## BaLa2Sc2O7 [P4_2/mnm, no. 136], La_Sc
r²SCAN with HSE06 band edges results
zero-phonon line (ZPL) for electron capture at q = +1: 4.58 eV
lattice relaxation energy for electron capture by the +1 charge state: 1.17 eV
average vibrational quantum for electron capture by a centre of charge +1: 53 meV
lower bound on the electron–phonon coupling strength (Huang–Rhys S) for electron capture at defect charge +1: 21.9
classical barrier for nonradiative electron capture in the +1 charge state: 2.49 eV
vertical emission energy for radiative electron capture by the +1 state: 3.42 eV

## hexagonal GeO2, (P_Ge + H_i) complex
HSE results
remark: the host may rearrange around P_Ge–H_i(0)
association energy (neutral pair from neutral constituents, > 0 is attractive): 2.05 eV

## α-PrB3O6, (10-1) surface plane, terminated by 2 O, with B beneath
r²SCAN results
outward displacement of the outermost O atoms relative to the slab centre: -0.11 Å

## Y2ZnS4 [Pnma], N on S's site, site 4c at 0.41 0.25 0.27, in the growth that favours it most
r²SCAN with HSE06 band edges results
E_f(q = +2, E_F = E_VBM): 1.66 eV
E_f(q = 0, E_F = E_VBM): 2.40 eV
E_f(q = -1, E_F = E_VBM): 2.78 eV

## monoclinic ZrO2, (Hf_Zr + Y_Zr) complex
HSE results
remark: shallow levels aren't counted
highest charge state in which the defect is stable: 1 e
minimum stable charge: -1 e

## CuAlGeS4 [I-4, no. 82], Al_Ge
r²SCAN with HSE06 band edges results
remark: further charges may be stable
acceptor level (0/-1) above E_v: 0.65 eV
acceptor level (0/-1) below E_c: 2.33 eV

## ZnIn2TeSe3 [P1], (001) surface, ending in half a plane of In over 2 Se and, on the other side, ending in half a plane of In over Te
r²SCAN+rVV10 results
γ_avg: 0.73 J m⁻²
surface LUMO depth below the bulk conduction band minimum: 0.33 eV
mean surface stress (f_xx + f_yy)/2 (tension positive): 0.5 N/m

## YBS3O12 [C2/c], Si on B's site, in the growth that favours it most
r²SCAN with HSE06 band edges results
defect formation energy at mid-gap: 2.40 eV

## Hf2ZrPt4Sb4 [I-42m, no. 121], H_i, in the growth environment that most promotes this defect
r²SCAN with HSE06 band edges results
defect formation energy at mid-gap: 1.43 eV

## RbNdMo2O8 [Pbcn, no. 60], V_Rb
r²SCAN with HSE06 band edges results
remark: further charges may be stable
unpaired electron number in the q = 0 state: 1
unpaired electron number in the q = -1 state: 0.00

## monoclinic Sc2O3, (20-1) surface plane, O-terminated, with O and 2 Sc beneath, from the bulk band edges
r²SCAN results
VBM depth below vacuum: 7.24 eV

## Sr3CuFe2O8 [Pmmm], (001) surface, ending in half a plane of CuO over O
r²SCAN results
sphere-integrated magnetisation of the outermost iron atoms: 3.05 Bohr magnetons